First-principles data

compound	symmetry	functional	remark	energy of formation [eV/atom]	experiment
SrZrPt2	P4/mmm	r²SCAN+SOC	doubtful: it includes the strain energy of another functional's geometry	-0.96	-
Zn2SeTe	I-42d	WC	doubtful: it includes the strain energy of another functional's geometry	-0.51	-
GaAl3As2Sb2	Cm	PBEsol	-	-0.23	-
MgCN2	P63/mmc	PET-OMAD-S (machine-learned potential)	-	-0.69	MgCN2 (R-3m): formation enthalpy = -61 kcal/mol (298 K)
RhCoPt2	R-3m	LDA	doubtful: it includes the strain energy of another functional's geometry	0.02	-
Pb3CdSeTe3	Cm	r2SCAN	-	-0.52	-
hafnium monoboride	Cmcm	HSE06	doubtful: it includes the strain energy of another functional's geometry	-0.77	HfB (phase not stated): formation enthalpy = -47 kcal/mol (298 K)
Ti2PtPdGa2	P-6m2	HSE06	doubtful: it includes the strain energy of another functional's geometry	-0.85	-
Ca3RhGa3Ge2	P-62m	r2SCAN	-	-0.66	-
B1 scandium monoselenide	-	PET-MAD-S 1.6 (machine-learned potential)	-	-1.82	-
MnNi6Sb	P-6m2	N12	not the ground state; doubtful: it includes the strain energy of another functional's geometry	-0.18	-
Ba4Cu4P2SbAs	Imm2	AM05	doubtful: it includes the strain energy of another functional's geometry	-0.70	-
Cu8In	I4/mmm	PBEsol	-	0.02	-
HfZr2S2Te3Se	Cm	optB88-vdW	doubtful: it includes the strain energy of another functional's geometry	-1.34	-
ordered Sn0.5Si0.5	P63/mmc	r2SCAN	-	0.11	-
Ga5P4Sb	Cm	PBEsol	-	-0.32	-
Y3LuNi16Cd4	P-43m	MACE-MPA-0 (machine-learned potential)	-	-0.35	-
smirnite (Bi2TeO5)	-	HSE06+D3(BJ)	-	-1.17	-
Ba2LaRuS2O4	I4/mmm	r2SCAN	not the ground state	-2.17	-
Sc2PdCu2	I4/mmm	LDA	doubtful: it includes the strain energy of another functional's geometry	-0.51	-
Zn3Cd2S4Se	P1	WC	doubtful: it includes the strain energy of another functional's geometry	-0.68	-
CoPtSe4	C2/m	r²SCAN+rVV10	-	-0.38	-
Y2Ag2Te3S	Cm	PBEsol	-	-1.02	-
CaMnIrGe2	I-4m2	LDA	doubtful: it includes the strain energy of another functional's geometry	-0.52	-
RbSbF3Br	P-1	SOGGA	doubtful: it includes the strain energy of another functional's geometry	-2.21	-
NiSbO4	I41md	HSE06	doubtful: it includes the strain energy of another functional's geometry	-1.22	-
PbCd3S4	Cm	LDA	doubtful: it includes the strain energy of another functional's geometry	-0.55	-
Ca2MgPAs	Cmc21	rVV10	doubtful: it includes the strain energy of another functional's geometry	-1.09	-
CoNiSi4	Pmmn	SevenNet-l3i5 (machine-learned potential)	-	-0.45	-
titanium orthosilicate	Pmmm	PBEsol	-	-2.89	-
Mg4Au3In	R-3m	HSE06	-	-0.46	-
CsRb2Ag3Bi2	R-3m	PET-MAD-S 1.6 (machine-learned potential)	-	-0.34	-